Simulation summary

Q: What does r2SCAN meta-GGA give for an O atom (bonded to 1 In and 2 Zn; 2.63 Å from the defect) at interstitial H (charge -1; as a hydroxyl; nearest metals Zn at 2.6 Å, Zn at 2.6 Å, In at 2.7 Å, In at 2.7 Å and Zn at 3.0 Å) in a-InZnO (In:Zn = 1:1) (remark: such values missed their lab check; a learned potential made the glass; it may ionize in a larger cell; metals trap two of the electrons, and in HSE06 such forms are almost never as stable as charge +1; includes a lasting rearrangement of the glass)?
A: The oxygen-17 quadrupolar coupling C_Q is 4.58 MHz and the η (EFG) is 0.78.

Q: What does r2SCAN+rVV10 give for a C atom (in C4H10NSi; bonded to 2 H and Si, and to 2 Ti of the surface) of reacted SiMe2(NMe2)2 (split into C4H10NSi (on Ti), 2 × H (on Ti) and C2H6N (on Ti)) on bare (0001)-oriented titanium surface (coverage 0.84 per nm²) (remark: other products may be lower)?
A: The d_min(C–H) is 1.10 Å, the maximum bond distance r_max(C–H) is 1.21 Å, the d(C–Si) is 1.96 Å, the distance from C to the nearest surface Ti atom is 2.15 Å, the d_max(C–Ti_surf) is 2.24 Å and the height above the topmost non-hydrogen atom of the adsorbate-free surface is 1.4 Å.

Task: estimate the rev-vdW-DF2 result for the CCO* → C2* + O* step on a η2-CuAl(001) slab with Al/Cu termination, Miller indices referred to axes b < c < a (remark: the surface itself rearranges).
Answer: C-O bond length in the transition state (breaking bond) 1.77 Å, abs(ν_imag) at the TS, rigid slab 375 cm⁻¹, net Bader charge on the adsorbate in the activated complex -3.02 e and ZPE(TS) − ZPE(reactant state) -0.06 eV

Q: What does HSE06 (partly with r2SCAN force constants) + T-matrix and Boltzmann transport give for Al on Zn's site in zinc-blende ZnSe in F-43m (charge +1, no free-carrier scattering, 1e20 defects/cm³) (remark: the same calculation in r2SCAN missed its lab check on dopants that give free carriers)?
A: The mean phonon-defect scattering rate at 0.5 THz (mass perturbation only) is 0.0063 ns⁻¹, the mean phonon-defect scattering rate at 1 THz (mass perturbation only) is 0.13 ns⁻¹, the mean phonon-defect scattering rate at 1.5 THz (mass perturbation only) is 0.96 ns⁻¹, the mean phonon-defect scattering rate at 2 THz (mass perturbation only) is 6.2 ns⁻¹ and the mean phonon-defect scattering rate at 3 THz (mass perturbation only) is 39 ns⁻¹.

Q: What does DD-r2SCAN give for the Mg-Cl pair (Mg_Si–Cl_C) in 4H-silicon carbide (in its lowest form at each charge) (remark: not checked against measurements)?
A: The relaxation volume in charge state 0 is 16.7 Å^3, the dE_f/dε for biaxial strain in the (001) plane, tension positive, q = 0 is -444 meV/%, the strain derivative of the defect formation energy for uniaxial stress along [100] (tensile strain positive), charge state 0, minimum over defect orientations is -225 meV/% and the rate of change of the formation energy with uniaxial-stress tensile strain along [100], q = 0, highest value over orientations is -148 meV/%.

Task: estimate the LAK on r2SCAN geometries result for an In atom (bonded to 6 O; to 5 O without the defect; 3.93 Å from the defect) at an O vacancy (charge +2; the missing O was bonded to 3 In and 1 Ga; nearest metals In at 2.4 Å, In at 2.4 Å, Ga at 2.5 Å, In at 2.6 Å and Ga at 3.1 Å) in amorphous In-Ga oxide (In:Ga = 1:1) (remark: such values missed their lab check, which had only other elements; a learned potential made the glass; includes a lasting rearrangement of the glass).
Answer: nuclear quadrupole interaction constant C_Q(¹¹⁵In) -279 MHz

Q: What does HSE06 hybrid DFT give for P on Ge's site next to interstitial O in zinc-blende SiGe in F-43m (an ordered alloy, charge 0, spin 1/2, about Cs symmetry, nucleus: Si with 4 Ge at 2.40 to 2.41 Å, 5.94 Å from the atom with the most spin, mean of 2 alike) (remark: this charge is never the stable one; probably depends on the cell's size; sensitive to the k-mesh)?
A: The integrated spin magnetization in the atom's Voronoi volume is 0.015 electrons, the l = 0 projected spin population in the atom's PAW sphere is 0.002 electrons, the p-orbital spin population in the atom's PAW sphere is 0.002 electrons and the d contribution to the site's PAW-sphere spin magnetisation is 0.001 electrons.

Q: What does HSE06 on r2SCAN geometries give for an O atom (bonded to 3 Ga; 3.57 Å from the defect) at interstitial H (charge -1; as a hydroxyl; nearest metals Ga at 2.4 Å, Ga at 2.5 Å, Ga at 2.8 Å, Ga at 3.0 Å and Ga at 3.0 Å) in a-Ga2O3 (remark: such values missed their lab check; a learned potential made the glass; metals trap two of the electrons; includes a lasting rearrangement of the glass; the sign means little, as η is near 1)?
A: The oxygen-17 quadrupolar coupling C_Q is 4.87 MHz.